Computed values

[RPBE] Ti6/Ta(110), unreacted adsorbed state (remark: the same calculation in r2SCAN+rVV10 missed its lab check): energy of the heaped or upright form less the flat-lying form = 1.37 eV
[PBEsol] CoSi (space group P213), H atoms dispersed at random in the lattice interstices, c = 6.2/100 per lattice site: ρ = 6.75 g cm⁻³, volume dilatation referred to a perfect lattice of as many sites (uncertain by no less than 0.5 percentage points) = 1.6 %
[r2SCAN] zinc blende Al0.67Sc0.33N co-doped with 2.08% Mg and 2.08% Ti on the cation sites, fully relaxed Al30Sc16TiMgN48 supercell, one special quasi-random structure (remark: not checked against measurements): a lattice parameter = 4.549 Å
[PBEsol] HfO2 (space group Pca21), Ca interstitial defect, in the lowest-lying minimum on its diffusion path (remark: depends on the cell's size; a rival form or path lies close; not checked against measurements): lowest eigenvalue of the elastic dipole tensor in charge state +2, with the Fermi level at the VBM (positive for lattice expansion) = 22.0 eV, intermediate principal value of the elastic dipole tensor (positive = expansive) for charge state +2, Fermi level at the VBM = 25.8 eV, highest elastic dipole principal value for the defect with charge +2, Fermi level at the top of the valence band (expansion positive) = 29.3 eV
[optB88-vdW//rev-vdW-DF2] reaction Rh(MeCp)(chd)* → Rh(chd)* + (MeCp)* on Rh(111), chd: 1,3-cyclohexadiene (remark: this method puts whole depositions too far uphill): energy change of the surface reaction, each species adsorbed on its own = -2.11 eV
[r2SCAN] HfOsSi (space group P-62m) (remark: not checked against measurements; the phonons aren't converged; the lattice has imaginary phonons at 295 K in one or more functionals): ρ₀λ product along a (constant mean free path approximation) = 33.7 ×10⁻¹⁶ Ω m², ρλ along the c axis at constant λ = 6.88 ×10⁻¹⁶ Ω m², ρλ averaged over directions at constant λ = 14.7 ×10⁻¹⁶ Ω m²
[rev-vdW-DF2] the reaction CHCHCHC* → CCHCHC* + H* on Ir(111) (remark: not checked against measurements): energy change of the surface reaction, each species adsorbed on its own = -0.28 eV
[HSE06 on r2SCAN geometries] amorphous-phase InGaZnO4, O atom (neighbours Ga at 1.88 Å (which has 4 O), Zn at 1.98 Å (4 O), Zn at 2.05 Å (3 O), In at 2.42 Å (5 O); 2.87 Å from the defect) at an O vacancy (charge +1; the missing O was bonded to 1 In and 3 Zn; nearest metals Zn at 1.9 Å, Zn at 2.1 Å, In at 2.1 Å, Zn at 2.5 Å and Ga at 3.3 Å) (remark: a learned potential made the glass; it may ionize in a larger cell; this form is never the stable one in HSE06): spin-up minus spin-down s-electron count in the atomic PAW sphere = 0.016 electrons, p-projected spin density integrated over the atomic PAW sphere = 0.040 electrons
[HSE06-D3//r2SCAN+rVV10] VCp2 adsorbed on α-cristobalite SiO2(101) with 4.9 single silanols per nm², coverage 0.61 per nm², intact (remark: the same calculation in r2SCAN+rVV10 missed its lab check): adsorption energy (negative if bound) = -0.76 eV
[PBE0-D3(BJ)/SMD//B3LYP-D4] cleavage by aqueous H3PO4 of the Si–O bond in the PSG cluster model Si(OH)3-OPO(OH)2, 3 added explicit waters, c(etchant) = 1 mol/L, along the associative path (remark: this method missed its lab check): Gibbs free energy of the reactant complex relative to the separated reactants at 25 °C = -20.4 kJ mol⁻¹, Gibbs free energy change at 25 °C from the separated reactants to transition state 1 (Si-O bond-forming step) = 13.1 kJ mol⁻¹, free energy of the adduct intermediate relative to the isolated reactants at 25 °C = 7.8 kJ mol⁻¹, ΔG‡(TS2) with respect to the separated reactants for Si–O bond scission at 25 °C = 15.7 kJ mol⁻¹, Gibbs energy ΔG of the post-reactive complex relative to the reactants at infinite separation (25 °C) = -14.7 kJ mol⁻¹
[PBEsol ΔSCF on r2SCAN+rVV10 geometries] hydroxyl-terminated α-Al2O3(0001) at a bridging OH coverage of 15.3 nm⁻², Br atom (no bond to the surface; accepting 3 H bonds from O) of reacted HBr (split into Br (with no bond to the surface) and H (on O)), θ = 0.73 nm⁻² (remark: not checked against measurements; other products may be lower): chemical shift ΔE_b of the bromine 3d5/2 binding energy relative to bromine bonded to hydrogen in HBr vapour = -5.13 eV
[LAK] F on O's site in a stack of amorphous SiO2 between W(110) electrodes with 1.8 more O per nm², 3.0 Å from the electrode's outer plane at interface 1, at a site bonded to 1 Si + 2 W, 8.8×10¹³ per cm² (remark: one site in one model; the defect moves or rebonds away from this site; includes a wider rearrangement of the stack; only its sign was checked against measurements): electron Schottky barrier shift (positive if the effective work function rises) = 0.18 eV
[ωB97X-D3(BJ)] gaseous ZnCl(StBu)⁻, doublet, anion of: (tert-butanethiolato)chlorozinc: Hirshfeld charge of the zinc atom = 0.01 e, Hirshfeld charge of the chlorine atom = -0.47 e, Hirshfeld charge on the tert-butanethiolato ligand = -0.54 e, Hirshfeld ρ_s(Zn) = 0.79, Hirshfeld ρ_s(Cl) = 0.08, Hirshfeld spin population on the tert-butanethiolato ligand = 0.13
[rev-vdW-DF2] two-layer PtS2 with antiparallel alignment and atomic planes ordered AbC AcB from bottom to top, biaxial strain ε = +4%, site order: bottom to top, uppercase = anion (remark: not checked against measurements): E_v vs. top-surface vacuum level = -5.969 eV, conduction band edge with respect to the vacuum level above the slab = -5.125 eV
[a collision-limit estimate on ωB97M-V//PBE0-D3(BJ) with Lindemann falloff] gas-phase reaction CH3C(NH)NH2 → CH2C(NH)NH2 + H (remark: not checked against measurements): log10 of the upper limit to the rate constant in s⁻¹ at 300 °C in 100 Pa of N2 = -19.9
[r2SCAN+rVV10] Cu2O(100) model of the Cu native oxide, with 5.6 bridging OH sites per nm², reaction Ru(C6H6)(chd) → C12H13Ru* + H* (by C-H scission, and then H2O leaves to the gas, taking the surface's OH with it; Ru(C6H6)(chd) = (benzene)(1,3-cyclohexadiene)ruthenium), 1.43 nm² of surface per supercell: partial charge of the reacting Cu atom at the transition state from Bader analysis = 0.55 e, partial charge of the reacting O atom at the transition state from Bader analysis = -1.17 e, partial charge of the reacting C atom at the transition state from Bader analysis = -0.33 e, partial charge of the reacting H atom at the transition state from Bader analysis = 0.36 e
[HSE06 on r2SCAN geometries] indium gallium oxide (amorphous, 1 In per 5 Ga), O atom (bonded to 4 Ga at 1.88 to 2.30 Å), pristine structure from quench run 1 (remark: such values missed their lab check; a learned potential made the glass): ¹⁷O NMR quadrupolar coupling parameter C_Q = -4.19 MHz
[optB88-vdW//rev-vdW-DF2] CCHCHCHC* dissociation to CHCHC* + CHC* on Al3Ti(110)-Al (remark: not checked against measurements): energy change of the surface reaction, each species adsorbed on its own = 0.29 eV
[LC-ωPBE-D3(BJ)/SMD//B3LYP-D4 with no outer waters] ligand exchange between [WO(O2)2(OH)(H2O)]⁻ and H2O2 yielding [WO(HO2)(O2)2(H2O)]⁻ and H2O in aqueous solution, ligand, in any protonation state: peroxide (remark: not checked against measurements, and ωB97M-V/SMD's mean absolute error on binding constants is 8.1 log units; a structure keeps a stray imaginary mode): decadic logarithm of K_eq at 25 °C = -1.7
[LAK] Pd3Si (space group Pnma), at the r2SCAN equilibrium geometry, lattice constants ordered c < a < b: ballistic conductance per unit area across the (111) plane = 0.245 ×10¹⁵ S/m²
[LAK on r2SCAN geometries] In-Ga-Zn oxide (amorphous, 1:3:2 metal atomic ratio), O atom (bonded to 2 Ga and 2 Zn; to 2 Ga and 1 Zn without the defect; 3.09 Å from the defect) at an O vacancy holding one H (charge -1; as H on metal; the missing O was bonded to 1 In and 2 Ga; nearest metals Ga at 1.5 Å, Ga at 1.7 Å, In at 2.7 Å, Zn at 3.1 Å and In at 3.5 Å) (remark: such values missed their lab check; a learned potential made the glass; metals trap two of the electrons, and in HSE06 such forms are almost never as stable as charge +1): ¹⁷O NMR quadrupolar coupling parameter C_Q = 2.98 MHz
[r2SCAN] zinc-blende GaP (space group F-43m), As dopant on a Ga site: Bader charge of the As atom in charge state +2 = 0.28 e, Bader charge of the As atom in charge state +1 = 0.33 e, Bader charge of the As atom in charge state 0 = 0.36 e, Bader charge of the As atom in charge state -1 = 0.18 e
[r2SCAN+rVV10] wurtzite polymorph of GaN, (0001) film, +1% epitaxial strain (remark: not checked against measurements): static dielectric constant perpendicular to c at fixed strain = 9.85, static relative permittivity ε_r along c at constant strain = 10.66
[LDA] Mg-doped CaTiO3 perovskite (1 Mg replacing Ca per 8 f.u.), stress-free, space group Pm, pseudocubic axes a ≤ b ≤ c (remark: not checked against measurements; the cell is polar, so this may be a frozen ferroelectric's response; includes local shifts around the defects): P_ion (formal charges) = 8.2 μC cm⁻²
[r2SCAN+rVV10] HfO2:Co (Pca2₁, 3.12% cation-site substitution, 1.56% of O sites vacant for charge balance), σ = 0, Hf31CoO63 SQS (one configuration), homogeneous P reversal through Pbcm, O anions traversing the metal planes (remark: this method missed its lab check; real films switch at far lower fields): ideal coercive field from the steepest point of the switching energy profile, forward = 17.1 MV/cm, intrinsic E_c from the steepest slope of the path (backward) = 17.1 MV/cm
[RPBE//rev-vdW-DF2] reaction Ti(cyclo[CCHCHCHCH])Cl3* → TiCl3* + cyclo[CCHCHCHCH]* on Si-terminated TiSi(210) (axes b < c < a) (remark: this method puts whole depositions too far uphill; a bond is so stretched that an adsorbate may be little more than its pieces): energy change of the surface reaction, each species adsorbed on its own = -0.30 eV
[transition-state theory on r2SCAN+rVV10] bare TiN(100), 2,2,6,6-tetramethyl-3,5-heptanedione (enol) adsorbed, 1.78 nm² cell, gas at 10 Pa (remark: not checked against measurements): log10 of the equilibrium site occupancy (fraction of sites) by the intact molecule at 250 °C, neglecting reactions = 0.0
[r2SCAN+rVV10] sphalerite-type AlN with Sc occupying 58.3% of the cation sublattice, fully relaxed Sc28Al20N48 supercell, one special quasi-random structure: effective coordination number (ECN) of Al = 4.0, mean bond distance of Al to its bonded neighbours = 1.925 Å, effective coordination number (ECN) of Sc = 4.0, mean bond distance of Sc to its bonded neighbours = 2.085 Å, effective coordination number (ECN) of N = 3.8, mean bond distance of N to its bonded neighbours = 2.001 Å
[LAK on r2SCAN geometries] amorphous In-Ga oxide (In:Ga = 1:1), O atom (bonded to 3 In and 1 Ga; 2.51 Å from the defect) at an O vacancy (charge 0; the missing O was bonded to 3 In; nearest metals In at 1.7 Å, In at 1.9 Å, In at 2.6 Å, Ga at 3.4 Å and Ga at 3.5 Å) (remark: such values missed their lab check; a learned potential made the glass): ¹⁷O NMR quadrupolar coupling parameter C_Q = -2.17 MHz
[harmonic transition-state theory on optB88-vdW//rev-vdW-DF2] the reaction cyclo[CH(SiI2)CHCHCHCH]* → (Cp)* + SiI2* on Si-terminated C54-TiSi2(111) (remark: the same calculation in rev-vdW-DF2 missed its lab check on barriers): base-10 logarithm of the forward reaction rate constant in s⁻¹ at 200 °C = 8.7, base-10 logarithm of the forward reaction rate constant in s⁻¹ at 300 °C = 9.4, base-10 logarithm of the forward reaction rate constant in s⁻¹ at 400 °C = 9.8
[RPBE//rev-vdW-DF2] reaction SiClI2* → SiI2* + Cl* on Si-terminated ZrSi2(021) (axes c < a < b) (remark: the saddle has no imaginary mode on a rigid slab; the surface itself rearranges; the saddle is mainly another motion than the bond's breaking): energy barrier for the surface reaction from the adsorbed initial state = 0.54 eV
[RPBE ΔSCF on r2SCAN+rVV10 geometries] (2×2)-O/Ru(0001) (0.25 ML, hcp hollow), N atom (bonded to 2 H and N, and to Ru of the surface) of intact adsorbed N2H4, θ = 0.99 nm⁻² (remark: not checked against measurements): ΔBE(N 1s) vs. N bonded to 2 H and N in N2H4(g) after adding Φ of the adsorbate-free surface = -0.46 eV